Simulation summary

| crystal | system | functional | remark | segregation energy from the ninth atomic layer to the fourth atomic layer (under a dimer row) (negative if favourable) [eV] |
|---|---|---|---|---|
| clean Si(001)-(2×1) whose top two atomic layers are Ge | neutral As atom on Si's site, 2.36 nm² supercell | HSE06-D3(BJ)//r2SCAN+rVV10 | r2SCAN+rVV10 missed its lab check; its electronic state is in doubt; the reference has a trapped carrier, so it depends on that one's depth | -0.31 |
| clean silicon (001) 2×1 surface under an equibiaxial in-plane strain of −1.5% | neutral In atom on Si's site, 2.29 nm² supercell | rev-vdW-DF2//r2SCAN+rVV10 | r2SCAN+rVV10 missed its lab check; includes a rearrangement of the surface; may include the trapping of the dopant's carrier | -0.38 |